Q: What does LAK on r2SCAN geometries give for the metal with the most spin at interstitial H (charge 0; with a neutral H atom or a hole on O) in amorphous InGaZnO4 of low density (5.24 g/cm³) (remark: a learned potential made the glass; the isotropic part lacks core polarization; such forms are almost never the stable ones; some sites ionize in HSE06)?
A: The isotropic ⁶⁷Zn hyperfine coupling (mean over 6 sites where that is Zn) is -50.0 MHz, the isotropic ⁶⁷Zn hyperfine coupling (lowest of 6 sites where that is Zn) is -93.0 MHz, the isotropic ⁶⁷Zn hyperfine coupling (highest of 6 sites where that is Zn) is -8.0 MHz and the scatter (1σ) of the isotropic ⁶⁷Zn hyperfine coupling (over 6 sites where that is Zn) is 33 MHz.

Q: What does r²SCAN give for a Zn atom (neighbours O at 1.95, 1.96 and 2.20 Å; nearest metal Zn at 2.72 Å; 1.81 Å from the defect) with the most spin in its sphere at an O vacancy (charge +1; the missing O was bonded to 1 Ga and 3 Zn; nearest metals Zn at 1.8 Å, Zn at 2.1 Å, Zn at 2.3 Å, Ga at 2.7 Å and Zn at 2.9 Å) in amorphous phase of In-Ga-Zn-O with 1:3:6 cation stoichiometry (remark: not checked against measurements; a learned potential made the glass; the isotropic part lacks core polarization; this form is never the stable one in HSE06)?
A: The isotropic value of the ⁶⁷Zn hyperfine A tensor is 354 MHz, the smallest-magnitude ⁶⁷Zn A-tensor principal component is 342 MHz, the intermediate-magnitude principal component of the zinc-67 hyperfine interaction is 346 MHz and the ⁶⁷Zn hyperfine principal value (largest in magnitude) is 375 MHz.